Computed values

formula & symmetry & case & expt. & method & theoretical E$_{g}$ (direct) [eV] \\
\hline
indium gallium aluminum phosphide (In$_{2}$GaAlP$_{4}$) & P3m1, trigonal & - & - & WC & 0.660 \\
half-Heusler ZnLiAs & F$\bar{4}$3m, cubic & ε_[110] = -1%, uniaxial & unstrained ZnLiAs (F-43m): band gap = 1.5 eV (direct) & SCAN+rVV10 & 1.133 \\
Sc2TeSe3 & P1 & - & - & r²SCANh & 1.239 \\
magnesium carbide (Mg$_{2}$C$_{3}$) & C2/m, monoclinic & - & - & DFT (r2SCAN) & 2.645 \\